When Hf2YKSe6 (Amm2, no. 38) is calculated with PET-OMat-S (machine-learned potential), the enthalpy of formation is -1.26 eV per atom.

We ran PBE on a 2D sheet of BiAsSeTe2 and found that its enthalpy of formation is -0.15 eV per atom.

We ran r2SCAN on In2Ru3Mn3C2 (P-4m2, no. 115) (remark: doubtful: it includes the strain energy of another functional's geometry) and found that its enthalpy of formation is -0.01 eV per atom.

When HgZnS2 (P4/mmm, no. 123) is calculated with PET-MAD-S 1.6 (machine-learned potential), the enthalpy of formation is -0.32 eV per atom.

We ran PBEsol on LiCaPb (P-6m2) and found that its enthalpy of formation is -0.51 eV per atom.

We ran PET-OMAD-S (machine-learned potential) on Sc3GaAl2N6 (Cm) and found that its enthalpy of formation is -1.41 eV per atom.

We ran PBEsol on 4H-ZnS (P63mc) (started as P63mc) and found that its enthalpy of formation is -0.91 eV per atom. In experiments on ZnS (phase not stated), the formation enthalpy is -206 kJ/mol (298 K).

We ran PBEsol on NiPtGe2 (Pmn2_1, no. 31) and found that its enthalpy of formation is -0.43 eV per atom.

We ran PBEsol on WAs2 (P6_3/mmc, no. 194) and found that its enthalpy of formation is 0.09 eV per atom.

We ran PBE on NiCu (P-6m2) and found that its enthalpy of formation is 0.03 eV per atom.

We ran rev-vdW-DF2 on GaBAsSb (R3m, no. 160) and found that its enthalpy of formation is 0.21 eV per atom.

When YSc2In2N5 (Imm2) is calculated with r2SCAN, the enthalpy of formation is -1.19 eV per atom.